## AgAlSSe in I2_12_12_1, no. 24, Se-site P (P_Se), 1-in-8 replacement
DFT-r2SCAN results
net magnetic moment of the simulation cell (spin only): 1 μB
maximum spin magnetic moment on a single atom: 0.294 μB

## AgCu4 in I4/mmm, no. 139
DFT-PBEsol results
DOS within ~0.2 eV of EF: 0.294 states/eV per atom

## W2STe3 in P-3m1
HISS results
computed maximum gap around the Fermi energy: 0.484 eV
computed ε(lowest unoccupied) − ε(highest occupied): 0.484 eV

## Li4Ba3Bi4 in C2/m, no. 12, neutral interstitial Ba (Ba_i), supercell of 33 atoms
DFT-r2SCAN results
DOS within ~0.4 eV of EF: 0.091 states/eV per atom

## Ga4Se3Te3 in Cm
DFT-PBEsol results
bulk modulus K: 28 GPa

## PtAu in P4/nmm, no. 129
DFT-PBEsol results
cell volume per atom: 16.0 A^3/atom

## Ta2WGe6 in C222, no. 21, Ge-site Ga (Ga_Ge) (next to 5 Ge, 2 Ta and 3 W), 1-in-24 replacement
DFT (LDA) results
DOS within ~0.4 eV of EF: 0.328 states/eV per atom

## Ru4Bi7Pb in Cm, no. 8
DFT-PBEsol results
bulk modulus K: 102 GPa

## SrPt2GaAl(100) surface in I-4m2, no. 119, 10.5 Å thin film
DFT-HSE06 results
electron work function: 3.64 eV

## dinickel silicide, slab model of the (100) surface, thickness ~8 Å, Co replacing the outermost Ni atoms
DFT (LDA) results
remark: doubtful
electron work function: 5.00 eV

## InGa2As3(100) surface in C2, no. 5, 12.3 Å thin film
DFT-r2SCAN results
computed electronic band gap: 1.13 eV

## LaLuRh5B4 in Fmm2, no. 42
DFT-PBEsol results
cell volume per atom: 13.5 A^3/atom

## La3Si2N3O4 in I-4m2, no. 119
DFT-r2SCAN results
unit cell dimension a: 3.662 Å
c-axis length: 21.29 Å

## Co2Ni3(0001) surface in R-3m, no. 166, 10.0 Å thin film
r2SCAN+rVV10 results
remark: doubtful: it includes the strain energy of another functional's geometry
γ_surf: 2.31 J m-2

## TiCoSi4(11-20) surface in R-3m, no. 166, 3.6 Å thin film
DFT-r2SCAN results
mean nearest-neighbour distance: 2.283 Å
slab thickness between the outermost nuclei: 2.733 Å
shortest interatomic distance d_min: 2.174 Å

## La5GaSe4 in I4/m, (100) surface, 19.2 Å film
DFT-HSE06 results
DOS within ~0.2 eV of EF: 0.346 states/eV per atom